[r2SCAN meta-GGA] LaNi₃Ga₄ (P4/mmm): resistivity times mean free path along worst axis = 19.9 ×10⁻¹⁶ Ω m²
[r2SCAN meta-GGA] Sr₂Rh₄CuSn₃ (P4̄m2): resistivity times mean free path along worst axis = 33.7 ×10⁻¹⁶ Ω m²
[r2SCAN meta-GGA] Zr₂RhGa₂ (C2/m): resistivity times mean free path along worst axis = 34.6 ×10⁻¹⁶ Ω m²
[r2SCAN meta-GGA] NiCu₃ (Cmmm): resistivity times mean free path along worst axis = 8.94 ×10⁻¹⁶ Ω m²